First-principles data

| crystal | symmetry | case | experiment | theory | remark | result |
|---|---|---|---|---|---|---|
| ScInSe<sub>2</sub> | P-3m1 | - | - | r2SCAN meta-GGA | - | density 5.077 g/cm³; mean distance to the nearest neighbour 2.868 Å; lattice constant a 3.911 Å; lattice constant c 7.844 Å; mean distance from the Se site to its 3 nearest neighbours 2.727 Å |
| CBrN | R3m | - | CBrN (Pmmn): density 2.015 g/cm³ (293 K) | HSE06+D3 | - | density 2.452 g/cm³; mean distance to the nearest neighbour 1.364 Å; lattice constant a 6.594 Å; lattice constant c 5.714 Å; mean distance from the Br site to its first shell of neighbours 1.779 Å |
| Mn<sub>2</sub>GeSn | P4/mmm | - | - | DFT (PBEsol) | not the ground state | density 8.790 g/cm³; mean distance to the nearest neighbour 2.577 Å; lattice constant a 2.931 Å; lattice constant c 6.625 Å; mean distance from the Sn site to its 14 nearest neighbours 2.927 Å |
| GaSH | Amm2 | - | - | HSE06+D3 | - | density 2.841 g/cm³; mean distance to the nearest neighbour 1.753 Å; lattice constant a 3.478 Å; lattice constant b 6.188 Å; lattice constant c 5.583 Å; mean distance from the H site to its first shell of neighbours 1.530 Å |
| Zr3Hf2S7Se3 | P3m1 | - | - | r2SCAN+D3(BJ) | - | density 5.185 g/cm³; mean distance to the nearest neighbour 2.585 Å; lattice constant a 3.684 Å; lattice constant c 29.75 Å; mean distance from the Hf site to its 6 nearest neighbours 2.574 Å |
| Sc<sub>5</sub>Ga<sub>2</sub>C<sub>3</sub> | R-3m | - | - | DFT (PBEsol) | - | density 4.126 g/cm³; mean distance to the nearest neighbour 2.405 Å; lattice constant a 3.266 Å; lattice constant c 52.31 Å; mean distance from the Sc site to its first shell of neighbours 2.273 Å |
| Au<sub>3</sub>Sc<sub>3</sub>S<sub>3</sub>Te<sub>2</sub>Se | Cm | - | - | DFT (PBEsol) | - | density 7.011 g/cm³; mean distance to the nearest neighbour 2.492 Å; lattice constant a 6.749 Å; lattice constant b 14.28 Å; lattice constant c 5.728 Å; β of the conventional cell 97.08 ° |
| TaMoN<sub>2</sub> | Pmm2 | ordered Pmm2 structure with 33% unlike-atom pairs | - | r2SCAN meta-GGA | - | density 12.13 g/cm³; mean distance to the nearest neighbour 2.192 Å; lattice constant a 2.864 Å; lattice constant b 2.900 Å; lattice constant c 15.07 Å |
| KMnF<sub>2</sub>Cl<sub>2</sub> | P4/mmm | - | - | r2SCAN meta-GGA | - | density 2.797 g/cm³; mean distance to the nearest neighbour 2.288 Å; lattice constant a 3.890 Å; lattice constant c 7.963 Å; mean distance from the Mn site to its 4 nearest neighbours 1.945 Å |
| Mn<sub>2</sub>Mo<sub>3</sub>Pt<sub>2</sub>Ni<sub>3</sub> | P4/mmm | - | - | DFT (PBEsol) | - | density 12.13 g/cm³; mean distance to the nearest neighbour 2.587 Å; lattice constant a 2.670 Å; lattice constant c 18.51 Å; mean distance from the Mo site to its 12 nearest neighbours 2.670 Å |
| Hf3NbO8 | Cmmm | - | - | r2SCAN meta-GGA | - | density 9.813 g/cm³; mean distance to the nearest neighbour 2.174 Å; lattice constant a 7.140 Å; lattice constant b 10.06 Å; lattice constant c 3.562 Å; mean distance from the Nb site to its 8 nearest neighbours 2.169 Å |
| Au<sub>5</sub>NiSb | P4/mmm | - | - | r2SCAN meta-GGA | - | density 14.78 g/cm³; mean distance to the nearest neighbour 2.825 Å; lattice constant a 4.030 Å; lattice constant c 8.061 Å; mean distance from the Sb site to its 8 nearest neighbours 2.886 Å |
| Co<sub>4</sub>AgTi<sub>5</sub> | P4/mmm | - | - | DFT (PBEsol) | - | density 7.172 g/cm³; mean distance to the nearest neighbour 2.568 Å; lattice constant a 2.908 Å; lattice constant c 15.96 Å; mean distance from the Ti site to its first shell of neighbours 2.541 Å |
| AgHg<sub>2</sub>GaSe<sub>2</sub>S<sub>2</sub> | P1 | - | - | r2SCAN meta-GGA | - | density 6.542 g/cm³; mean distance to the nearest neighbour 2.428 Å; lattice constant a 7.081 Å; lattice constant b 7.123 Å; lattice constant c 8.429 Å; mean distance from the Ga site to its 4 nearest neighbours 2.358 Å |
| Zn5HgO6 | C2/m | - | - | r2SCAN meta-GGA | - | density 8.126 g/cm³; mean distance to the nearest neighbour 2.080 Å; lattice constant a 5.412 Å; lattice constant b 9.319 Å; lattice constant c 5.386 Å; β of the conventional cell 110.3 ° |
| Al5NAs3Sb | Cm | - | - | DFT (PBEsol) | - | density 3.763 g/cm³; mean distance to the nearest neighbour 2.286 Å; lattice constant a 7.175 Å; lattice constant b 3.796 Å; lattice constant c 16.08 Å; β of the conventional cell 93.17 ° |
| WN | I41md | - | WN (phase not stated): density 15940 kg/m³ | r2SCAN meta-GGA | - | density 16.15 g/cm³; mean distance to the nearest neighbour 2.163 Å; lattice constant a 2.877 Å; lattice constant c 9.829 Å; mean distance from the N site to its 6 nearest neighbours 2.190 Å |
| InGaB<sub>2</sub>P<sub>4</sub> | P1 | - | - | HSE06 hybrid DFT | - | density 4.117 g/cm³; mean distance to the nearest neighbour 2.135 Å; lattice constant a 7.310 Å; lattice constant b 7.311 Å; lattice constant c 7.896 Å |
| In<sub>3</sub>AuSb<sub>4</sub> | P4/mmm | - | - | r2SCAN meta-GGA | - | density 7.905 g/cm³; mean distance to the nearest neighbour 2.891 Å; lattice constant a 4.245 Å; lattice constant c 11.99 Å; mean distance from the Au site to its 6 nearest neighbours 2.910 Å |
| RuPtAl<sub>2</sub> | Pmmm | ordered P4/mmm structure with 33% unlike-atom pairs | - | r2SCAN meta-GGA | - | density 10.63 g/cm³; mean distance to the nearest neighbour 2.585 Å |
| BeHg<sub>3</sub>S<sub>4</sub> | P-43m | - | - | HSE06 hybrid DFT | - | density 6.821 g/cm³; mean distance to the nearest neighbour 2.300 Å; lattice constant a 5.645 Å; mean distance from the Hg site to its 4 nearest neighbours 2.560 Å |
| RuIrNi<sub>3</sub>Al<sub>5</sub> | P-1 | ordered P-1 structure with 67% unlike-atom pairs | - | r2SCAN meta-GGA | - | density 7.437 g/cm³; mean distance to the nearest neighbour 2.432 Å; lattice constant a 6.054 Å; lattice constant b 6.561 Å; lattice constant c 7.964 Å |
| SrMg<sub>2</sub>Li<sub>6</sub> | Immm | - | - | r2SCAN meta-GGA | - | density 1.263 g/cm³; mean distance to the nearest neighbour 2.811 Å; lattice constant a 5.232 Å; lattice constant b 6.603 Å; lattice constant c 13.54 Å; mean distance from the Li site to its first shell of neighbours 2.976 Å |
| Ca<sub>2</sub>CdZnO<sub>2</sub>S<sub>2</sub> | P3m1 | - | - | r2SCAN+rVV10 | - | density 4.050 g/cm³; mean distance to the nearest neighbour 2.186 Å; lattice constant a 3.778 Å; lattice constant c 11.74 Å; mean distance from the Ca site to its 3 nearest neighbours 2.294 Å |
| Ge<sub>2</sub>H<sub>6</sub>Zn | P2<sub>1</sub>/c | - | - | r2SCAN+D3(BJ) | - | density 3.020 g/cm³; mean distance to the nearest neighbour 1.631 Å; lattice constant a 4.532 Å; lattice constant b 7.529 Å; lattice constant c 8.082 Å; β of the conventional cell 120.2 ° |
| ScPtCuSn | F-43m | - | - | r2SCAN meta-GGA | - | density 10.33 g/cm³; mean distance to the nearest neighbour 2.804 Å; lattice constant a 6.476 Å; mean distance from the Sn site to its 8 nearest neighbours 2.804 Å |
| Ti3TaCo4Ga4 | Pmm2 | - | - | DFT (PBEsol) | - | density 8.690 g/cm³; mean distance to the nearest neighbour 2.599 Å; lattice constant a 3.640 Å; lattice constant b 3.729 Å; lattice constant c 11.81 Å; mean distance from the Ga site to its 12 nearest neighbours 2.670 Å |
| Cu<sub>2</sub>Cr<sub>3</sub>VS<sub>8</sub> | R-3m | - | - | r2SCAN meta-GGA | - | density 4.107 g/cm³; mean distance to the nearest neighbour 2.291 Å; lattice constant a 6.998 Å; lattice constant c 16.89 Å; mean distance from the V site to its 6 nearest neighbours 2.388 Å |
| VCrFe<sub>4</sub> | F-43m | - | - | r2SCAN meta-GGA | doubtful | density 6.990 g/cm³; mean distance to the nearest neighbour 2.521 Å; lattice constant a 6.769 Å; mean distance from the Cr site to its 16 nearest neighbours 2.836 Å |
| TiW | P4<sub>2</sub>/mmc | - | - | r2SCAN meta-GGA | - | density 11.96 g/cm³; mean distance to the nearest neighbour 2.754 Å; lattice constant a 4.500 Å; lattice constant c 6.355 Å |
| Hf5Ga2Si3 | R-3m | - | - | r2SCAN meta-GGA | - | density 9.385 g/cm³; mean distance to the nearest neighbour 2.664 Å; lattice constant a 3.671 Å; lattice constant c 50.77 Å; mean distance from the Si site to its 6 nearest neighbours 2.627 Å |
| Nb<sub>4</sub>Ru<sub>3</sub>PtSi<sub>8</sub> | I-42m | - | - | r2SCAN meta-GGA | - | density 7.562 g/cm³; mean distance to the nearest neighbour 2.553 Å; lattice constant a 5.313 Å; lattice constant c 17.03 Å; mean distance from the Ru site to its 8 nearest neighbours 2.538 Å |